DFT results

Au at the Σ5 (310)[001] symmetric tilt grain boundary in fcc Cu, one solute atom per 0.81 nm² / r2SCAN meta-GGA (remark: not checked against measurements) / free-surface segregation energy, ΔE_seg^FS, relative to substitutional solute in bulk Cu, with the solute where cleavage leaves it (negative = segregation favored): -0.59 eV